First-principles data

According to HSE06, orthorhombic Ti3TaNb2W3Al3 [Imm2] has a polycrystalline shear modulus in the Voigt-Reuss-Hill approximation of 77.41 GPa, an isotropic Young's modulus in the Voigt–Reuss–Hill (VRH) scheme of 204.6 GPa, a maximum zone-centre phonon frequency ω_max of the modelled cell of 350.8 cm-1, a mixing enthalpy with respect to F-43m TiNbWAl and F-43m TiTaWAl of -0.254 meV atom⁻¹, a Poisson's ratio (Voigt–Reuss–Hill average) of 0.321 and a polycrystalline longitudinal elastic wave velocity vl of 5.504 km s⁻¹. According to PBEsol, FrNa2AsO4 [I-42m] has a polycrystalline shear modulus in the Voigt-Reuss-Hill approximation of 18.86 GPa, an isotropic Young's modulus in the Voigt–Reuss–Hill (VRH) scheme of 49.43 GPa, a C11 of 79.30 GPa, a C12 of 35.32 GPa and a C13 of 27.94 GPa. At the PET-OMat-S (machine-learned potential) level, RuNi2Ag [R-3m] shows a polycrystalline shear modulus in the Voigt-Reuss-Hill approximation of 74.82 GPa, an isotropic Young's modulus in the Voigt–Reuss–Hill (VRH) scheme of 196.3 GPa, a C11 of 321.7 GPa, a C12 of 135.5 GPa, a C13 of 94.10 GPa and a C33 of 283.3 GPa. According to PET-OMAD-S (machine-learned potential), Ca3Al2S6 [R3] has a polycrystalline shear modulus in the Voigt-Reuss-Hill approximation of 12.71 GPa, an isotropic Young's modulus in the Voigt–Reuss–Hill (VRH) scheme of 32.56 GPa, a C11 of 43.28 GPa, a C12 of 18.07 GPa, a C13 of 10.99 GPa and a C33 of 57.12 GPa. According to SevenNet-0 (machine-learned potential), tetragonal SrBe2PAs [I4mm] has a polycrystalline shear modulus in the Voigt-Reuss-Hill approximation of 24.32 GPa, an isotropic Young's modulus in the Voigt–Reuss–Hill (VRH) scheme of 65.05 GPa, a C11 of 130.8 GPa, a C12 of 43.25 GPa, a C13 of 49.26 GPa and a C33 of 75.09 GPa. At the SevenNet-0 (machine-learned potential) level, TiSi3C4 [P-4m2] shows a polycrystalline shear modulus in the Voigt-Reuss-Hill approximation of 82.79 GPa, an isotropic Young's modulus in the Voigt–Reuss–Hill (VRH) scheme of 218.4 GPa, a C11 of 358.8 GPa, a C12 of 84.68 GPa, a C13 of 165.6 GPa and a C33 of 264.4 GPa. At the PET-OMAD-S (machine-learned potential) level, rhombohedral CaZn2Al [R-3m] shows a polycrystalline shear modulus in the Voigt-Reuss-Hill approximation of 31.19 GPa, an isotropic Young's modulus in the Voigt–Reuss–Hill (VRH) scheme of 77.29 GPa, a C11 of 122.2 GPa, a C12 of 42.43 GPa, a C13 of 10.49 GPa and a C33 of 87.89 GPa. According to PET-OMat-S (machine-learned potential), GaAl2B2Sb5 [R3m] has a polycrystalline shear modulus in the Voigt-Reuss-Hill approximation of 33.41 GPa, an isotropic Young's modulus in the Voigt–Reuss–Hill (VRH) scheme of 84.12 GPa, a C11 of 100.9 GPa, a C12 of 31.95 GPa, a C13 of 33.21 GPa and a C33 of 128.1 GPa. According to PET-MAD-S 1.6 (machine-learned potential), tetragonal AgCuZnSnTe4 [I-4] has a polycrystalline shear modulus in the Voigt-Reuss-Hill approximation of 17.17 GPa, an isotropic Young's modulus in the Voigt–Reuss–Hill (VRH) scheme of 45.75 GPa, a C11 of 58.62 GPa, a C12 of 39.15 GPa, a C13 of 38.23 GPa and a C33 of 59.68 GPa. At the PBEsol level, Al5As4Sb [I-4m2] shows a polycrystalline shear modulus in the Voigt-Reuss-Hill approximation of 36.76 GPa, an isotropic Young's modulus in the Voigt–Reuss–Hill (VRH) scheme of 93.38 GPa, a C11 of 124.6 GPa, a C12 of 28.27 GPa and a C13 of 51.09 GPa. At the PBEsol level, Cu3In2AlO6 [C2/m] shows a polycrystalline shear modulus in the Voigt-Reuss-Hill approximation of 49.78 GPa, an isotropic Young's modulus in the Voigt–Reuss–Hill (VRH) scheme of 134.3 GPa, a Poisson's ratio (Voigt–Reuss–Hill average) of 0.350, a polycrystalline longitudinal elastic wave velocity vl of 5.936 km s⁻¹ and a transverse acoustic velocity vT in polycrystalline form of 2.855 km s⁻¹. At the PET-OMAD-S (machine-learned potential) level, monoclinic CsZnInBr2Cl4 [C2] shows a polycrystalline shear modulus in the Voigt-Reuss-Hill approximation of 5.34 GPa, an isotropic Young's modulus in the Voigt–Reuss–Hill (VRH) scheme of 14.48 GPa, a maximum zone-centre phonon frequency ω_max of the modelled cell of 266.4 cm-1, a mixing enthalpy with respect to P312 CsZnInCl6 and P312 CsZnInBr6 of -0.647 meV atom⁻¹, a Poisson's ratio (Voigt–Reuss–Hill average) of 0.356 and a polycrystalline longitudinal elastic wave velocity vl of 2.611 km s⁻¹. At the MACE-MPA-0+D3(BJ) (machine-learned potential) level, rhombohedral CdHgZn5S7 [R3m] shows a polycrystalline shear modulus in the Voigt-Reuss-Hill approximation of 24.01 GPa, an isotropic Young's modulus in the Voigt–Reuss–Hill (VRH) scheme of 64.75 GPa, a C11 of 109.3 GPa, a C12 of 51.31 GPa, a C13 of 47.04 GPa and a C33 of 132.4 GPa. According to PET-OMAD-S (machine-learned potential), trigonal InAl2PAs2 [P3m1] has a polycrystalline shear modulus in the Voigt-Reuss-Hill approximation of 31.55 GPa, an isotropic Young's modulus in the Voigt–Reuss–Hill (VRH) scheme of 81.68 GPa, a C11 of 114.0 GPa, a C12 of 45.81 GPa, a C13 of 37.11 GPa and a C33 of 128.6 GPa. According to PBEsol, monoclinic ordered SrSb0.5As2.5 [Cm] has a polycrystalline shear modulus in the Voigt-Reuss-Hill approximation of 20.35 GPa, an isotropic Young's modulus in the Voigt–Reuss–Hill (VRH) scheme of 52.63 GPa, a maximum zone-centre phonon frequency ω_max of the modelled cell of 232.8 cm-1, a mixing enthalpy with respect to C2/m SrSb3 and C2/m SrAs3 of 7.777 meV atom⁻¹, a Poisson's ratio (Voigt–Reuss–Hill average) of 0.293 and a polycrystalline longitudinal elastic wave velocity vl of 3.606 km s⁻¹. According to PET-OMat-S (machine-learned potential), Sc2RhZn3 [R-3m] has a polycrystalline shear modulus in the Voigt-Reuss-Hill approximation of 44.52 GPa, an isotropic Young's modulus in the Voigt–Reuss–Hill (VRH) scheme of 116.7 GPa, a C11 of 153.1 GPa, a C12 of 81.07 GPa, a C13 of 68.09 GPa and a C33 of 183.9 GPa.